DFT results

compound	symmetry	system	method	remark	result
fluorine incorporated in place of oxygen in the amorphous Ga2O3 network	-	O site, d(Ga–O) = 1.83, 1.93, 1.95 Å in the defect-free cell, EF = E_CBM, chemical potentials from ½F2 and ½O2	HSE06	a learned potential made the glass; not checked against measurements; one site in one model	formation energy (charge +1) 0.26 eV; formation energy (charge -1) 0.95 eV
LiF (100) surface	-	reaction Li* + F* → Li vacancy + LiF(g) at a top Li atom (originally bonded to 5 F), 1.18 nm² slab cell	r²SCAN+rVV10	not checked against measurements	desorption energy of the etch product 4.18 eV
4H-SiC	-	vacancy-gallium pair (V_C–Ga_Si), on a hexagonal Si lattice site and a quasi-cubic C lattice site, total spin moment 0 μB in the +1 charge state and 1 μB in the 0 charge state	HSE06	from an extrapolated curve; such barriers missed their lab check, and real ones can be far lower	classical capture barrier from the configuration-coordinate curves (electron capture at charge +1) 0.22 eV
pristine rhodium (111) substrate	-	surface Rh atom (bonded to 9 Rh, and to Si of the adsorbate; level with the adsorbate-free surface's top heavy atom) beside intact adsorbed SiH(NMe2)3, θ = 1.01 nm⁻²	RPBE ΔSCF on r²SCAN+rVV10 geometries	its lab check passed, but had no case like this; partly dissociated, with a bond stretched by over 18%; at best metastable, as a reacted form is lower	core-level Rh 3d5/2 binding energy (from the Fermi level, calibrated to one measured line) 307.04 eV; core-level Rh 3d5/2 binding-energy shift (relative to the substrate's own line) -0.18 eV
the gas-phase silylation Ni(CH2CHCH2)2 + SiH4 → Ni(CH2CHCH2)(SiH3) + CH3CHCH2	-	-	transition-state theory with Eckart tunneling on PW6B95-D3(BJ)//ωB97X-D3(BJ)	not checked against measurements	log10 of the rate constant in cm³ molecule⁻¹ s⁻¹ (100 °C, high-pressure limit) -23.2; log10 of the rate constant in cm³ molecule⁻¹ s⁻¹ (200 °C, high-pressure limit) -21.0; log10 of the rate constant in cm³ molecule⁻¹ s⁻¹ (300 °C, high-pressure limit) -19.5; log10 of the rate constant in cm³ molecule⁻¹ s⁻¹ (400 °C, high-pressure limit) -18.5
Be-doped wurtzite AlN with 12.5% cation substitution and compensating N vacancies on 4.17% of N sites	-	unstressed, disorder represented by a single Al42Be6N46 quasirandom cell	PBEsol	-	static permittivity perpendicular to c (at fixed strain) 8.20; static permittivity along c (at fixed strain) 9.94
monoclinic ZrO2, space group P21/c, doped with dysprosium (12.5% of cation sites) and containing 3.12% compensating oxygen vacancies	-	unstressed, disorder represented by a single Zr28Dy4O62 quasirandom cell	PBEsol	not checked against measurements; a more distorted form of the stress-free polar phase is lower	energy relative to the polar Pca21 phase -41.5 meV per formula unit
free pair of neutral calcium and thallium atoms	-	lowest-energy electronic solution found, vs. two non-interacting atoms	scalar-relativistic LDA	not checked against measurements	interaction energy (0.7 Å apart) 729.4 eV; interaction energy (0.8 Å apart) 439.1 eV; interaction energy (0.9 Å apart) 275.5 eV
gas-phase reaction between YCl3 and SiH3 yielding YCl2 and SiH3Cl by abstraction	-	-	r²SCAN-D4 on a saddle from the learned potential OrbMol-v2	not checked against measurements; DFT didn't confirm this saddle	transition-state electronic energy relative to the separated reactants (doublet path) -7.3 kJ/mol
bare NiAl(110) vs. amorphous SiO2 (4.1 OH nm⁻²)	-	initial uptake of Mo(CO)6 with no inhibitor, precursor partial pressure 10 Pa	transition-state theory on optB88-vdW//r²SCAN+rVV10 (no better than guessing on published processes)	r2SCAN+rVV10 missed its lab check on sticking probabilities; first steps on ideal surfaces, not a film's selectivity; one patch of a glass that a learned potential made; the slab has a lower form; this approach missed its lab check on selectivity	log10 of the uptake rate on NiAl(110) over that on SiO2 (150 °C) 4.5; log10 of the uptake rate on NiAl(110) over that on SiO2 (250 °C) 2.4
gas-phase reaction SiCl(CH3)3 + Si(OOH)(OSiH3)3 → Si(CH3)3(OOSi(OSiH3)3) + HCl	-	second reactant: a molecular model of a hydroperoxide; surface modeled: silica	ωB97M-V//ωB97X-D3(BJ)	not checked against measurements	activation enthalpy at 298 K (from separated reactants, singlet path) 98.9 kJ/mol
monoclinic indium gallium zinc oxide (InGaZnO4)	P2/m, No. 10	gold interstitial, ordered cations, minimum-energy point on the diffusion path	PBEsol	depends on the cell's size; a rival form or path lies close; not checked against measurements	relaxation volume (charge +1, Fermi level at the valence band top) 25.5 Å³; relaxation volume (charge +1, Fermi level at the conduction band bottom) 28.9 Å³
first intermediate in the aqueous cleavage of the P-F bond of [PH(O)2-F]⁻ by acid hydrolysis with H3O⁺	-	3 further explicit waters, etchant at 1 mol/L, associative path; at this point: adduct	B3LYP-D4/C-PCM	-	P-F distance (bond to the leaving group) 1.807 Å
Mo(NH2)I3* dissociation to Mo(NH)I3* and H* on the Mo/N termination of β-Mo2N(001)	-	-	RPBE//rev-vdW-DF2	the program warned about an electronic state; close to its periodic image, so may depend on the cell's size	activation barrier from the adsorbed reactant 1.29 eV
a-Al2O3 with an OH site density of 7.2 sites/nm²	-	reaction [C2H5O]* + Mo(PhEt)2 → [C2H5O]Mo(PhEt)* + PhEt (Mo(PhEt)2 = bis(ethylbenzene)molybdenum) at a full inhibitor layer of ethanol (bound by EtOH + OH* → C2H5O* + H2O; 5.4 per nm²), 1.11 nm² surface unit cell, gas-phase pressure of 10 Pa	transition-state theory on optB88-vdW//r²SCAN+rVV10	not checked against measurements; an unconfirmed saddle; crowded by its periodic images; one patch of a glass that a learned potential made; the slab has a lower form; with estimated vibrations	Arrhenius activation energy of the reaction from the adsorbed state (250 °C) 2.70 eV; log10 of the rate constant of the reaction from the adsorbed state in s⁻¹ (250 °C) -13.8
N(CH3)2* on Al/Sc-terminated Al3Sc(111)	-	-	optB88-vdW//rev-vdW-DF2	the same calculation in rev-vdW-DF2 missed its lab check	formation energy (against CH4(g), NH3(g) and H2(g)) 1.00 eV